DFT results

| Crystal | Case | Theory | Remark | Electric quadrupole coupling constant C_Q of the O-17 nucleus [MHz] | Asymmetry ηQ of the quadrupole coupling tensor |
|---|---|---|---|---|---|
| a-InGaZnO4 (low density, 5.24 g/cc) | O atom (bonded to 2 In and 1 Zn at 1.92 to 2.05 Å), defect-free, quenched sample 1 | r2SCAN meta-GGA | such values missed their lab check; a learned potential made the glass; the sign means little, as η is near 1 | -5.28 | 0.94 |